Simulation summary

r²SCAN+rVV10 predicts that the reaction O-H* + Ru(tmm)(CO)3 → O-Ru(CO)3(tmm·H)* (Ru(tmm)(CO)3 = tricarbonyl(trimethylenemethane)ruthenium) at a full inhibitor layer of tris(dimethylamino)(methyl)silane (bound by SiMe(NMe2)3 + H* → SiC5H15N2* + C2H7N; 0.7 per nm²) on methylated amorphous SiO2 (a model of SiOCH), with 2.8 Si-CH3 and 1.4 OH per nm² (1.45 nm² cell) (remark: not checked against measurements; one patch of a glass that a learned potential made; the slab may have a lower form) has an apparent activation energy relative to the separated reactants of 1.21 eV, an activation barrier relative to the adsorbed state of 1.77 eV, a TS energy on the inhibited surface relative to that on the uninhibited surface, each at its best site of 0.76 eV and a reaction energy with the products still adsorbed, referenced to the separated reactants of 0.29 eV.